Q: What does DFT (PBEsol) give for WNbGeSi$_{3}$ (P4mm) (remark: without LO-TO splitting)?
A: The highest-frequency Γ mode without LO–TO splitting is 407 cm^-1.

Q: What does DFT (PBEsol) give for hexagonal TiB$_{2}$ (uniaxial [1-100] strain of +1.2%) (remark: without LO-TO splitting)?
A: The highest-frequency Γ mode without LO–TO splitting is 889 cm^-1.

Task: estimate the PET-OMAD-S (machine-learned potential) result for YPd$_{2}$Si$_{2}$ (I4/mmm) (remark: without LO-TO splitting).
Answer: highest-frequency Γ mode without LO–TO splitting 443 cm^-1

Q: What does PET-OMAD-S (machine-learned potential) give for alpha-Zr (2 GPa) (remark: without LO-TO splitting)?
A: The highest-frequency Γ mode without LO–TO splitting is 170 cm^-1.

Task: estimate the r2SCAN meta-GGA result for CsCl-type PdCu (uniaxial [110] strain of +2%) (remark: without LO-TO splitting).
Answer: highest-frequency Γ mode without LO–TO splitting 220 cm^-1

Task: estimate the PET-OMAD-S (machine-learned potential) result for RbYS2 (R-3m) (remark: without LO-TO splitting).
Answer: highest-frequency Γ mode without LO–TO splitting 264 cm^-1

Task: estimate the DFT (PBEsol) result for CoCuAl$_{3}$ (P3m1) (remark: without LO-TO splitting).
Answer: highest-frequency Γ mode without LO–TO splitting 386 cm^-1

Task: estimate the GFN1-xTB (tight binding) result for α-Ti (P63/mmc) (remark: without LO-TO splitting).
Answer: highest-frequency Γ mode without LO–TO splitting 305 cm^-1

Q: What does DFT (PBE) give for ScYN$_{2}$ (R3m) (remark: without LO-TO splitting)?
A: The highest-frequency Γ mode without LO–TO splitting is 581 cm^-1.

Q: What does PET-OMAD-S (machine-learned potential) give for hexagonal CdSe (remark: without LO-TO splitting)?
A: The highest-frequency Γ mode without LO–TO splitting is 184 cm^-1.

Task: estimate the PET-MAD-S 1.6 (machine-learned potential) result for LaN2 (Fm-3m) (remark: without LO-TO splitting).
Answer: highest-frequency Γ mode without LO–TO splitting 314 cm^-1

Task: estimate the PET-OMAD-S (machine-learned potential) result for LiPtAl$_{2}$ (Fm-3m) (remark: without LO-TO splitting).
Answer: highest-frequency Γ mode without LO–TO splitting 418 cm^-1